[r2SCAN+U] sodium iron double tungstate (NaFeW2O8) (space group P2/c): bulk/shear modulus ratio = 1.99, longitudinal wave velocity = 4.97 km s⁻¹, transverse wave speed cT = 2.73 km s⁻¹, Debye-averaged speed of sound = 3.04 km s⁻¹, Debye temperature (ΘD) = 398 K, minimum phonon thermal conductivity = 1.1 W m⁻¹ K⁻¹